We ran PET-OMat-S (machine-learned potential) on orthorhombic Sc₃Cu (Cmcm) and found that its heat of formation is -0.11 eV/atom.

When hexagonal HfCuGa (P-62m) is calculated with DFT-PBEsol, the heat of formation is -0.43 eV/atom.

We ran DFT-HSE06 on tetragonal YIrFeB₂ (I-4m2) and found that its heat of formation is -0.40 eV/atom.

When monoclinic Pt₂NiAg₃ (C2/m) is calculated with PET-OMat-S (machine-learned potential), the heat of formation is 0.03 eV/atom.

We ran PET-OMat-S (machine-learned potential) on Mg2ScAg (I4/mmm) and found that its heat of formation is -0.16 eV/atom.

We ran r2SCAN+D3(BJ) on NbSn2PtTe8 (P2/m) and found that its heat of formation is -0.25 eV/atom.

We ran DFT-HSE06 on monoclinic LaY₂Lu₃O₉ (Cm) and found that its heat of formation is -3.65 eV/atom.

We ran PET-MAD-S 1.6 (machine-learned potential) on tetragonal Ti₇As (I4/mmm) and found that its heat of formation is -0.26 eV/atom.

We ran DFT (LDA) on LaNiO3 (R-3c) (remark: doubtful: it includes the strain energy of another functional's geometry) and found that its heat of formation is -2.54 eV/atom.

When Cs3AsS4 (I-43m) is calculated with DFT-PBEsol, the heat of formation is -0.88 eV/atom.

We ran r2SCAN+rVV10 on orthorhombic TiNiPt₂AlGa (Pmm2) (Pmm2 atomic arrangement with 100% mixed pairs) (remark: doubtful: it includes the strain energy of another functional's geometry) and found that its heat of formation is -0.71 eV/atom.

When tetragonal Mo₂CrPdN (P4/mmm) is calculated with DFT (LDA), the heat of formation is -0.34 eV/atom.

We ran SevenNet-0 (machine-learned potential) on cubic ordered V₃Sn₀.₅Ge₀.₅ (Pm-3) and found that its heat of formation is -0.20 eV/atom.

We ran DFT-r2SCAN on orthorhombic Sr₂SnBi₂ (Immm) and found that its heat of formation is -0.76 eV/atom.

We ran AM05 on orthorhombic ordered TiSi₀.₅Ge₀.₅ (Pmc2₁) (remark: doubtful: it includes the strain energy of another functional's geometry) and found that its heat of formation is -0.77 eV/atom.

We ran mBEEF on tetragonal LaAu₂ZnSn (P4/nmm) (remark: doubtful: it includes the strain energy of another functional's geometry) and found that its heat of formation is -0.75 eV/atom.

We ran SCAN+rVV10 on cubic LiTaIrAl (F-43m) and found that its heat of formation is -0.84 eV/atom.

When tetragonal CsLi₂Br₃ (P-4m2) is calculated with AM05, the heat of formation is -1.77 eV/atom.

We ran DFT (LDA) on orthorhombic Ti₃VO₈ (C222) (remark: doubtful: it includes the strain energy of another functional's geometry) and found that its heat of formation is -3.38 eV/atom.

When LuAlH4F2 (I4/mmm) is calculated with DFT-r2SCAN, the heat of formation is -1.48 eV/atom.

When hexagonal RuAl₃ (P6₃/mmc) is calculated with SevenNet-l3i5 (machine-learned potential), the heat of formation is -0.55 eV/atom.

We ran DFT-r2SCAN on monoclinic Sr₂LaTaO₆ (C2/m) and found that its heat of formation is -3.40 eV/atom.

We ran PET-MAD-S 1.6 (machine-learned potential) on orthorhombic Cu₅Si (Amm2) and found that its heat of formation is -0.01 eV/atom.

When NaCu3Se2 (R-3m) is calculated with DFT-HSE06 (remark: doubtful: it includes the strain energy of another functional's geometry), the heat of formation is -0.45 eV/atom.